Crystal & Space group & Theory & Calculated band-gap energy [eV] & lab value \\
\hline
TaGeSi & Cmmm & r2SCAN+SOC & 0.00 & TaGeSi (phase not stated): band gap = 0 eV (metallic, no gap) \\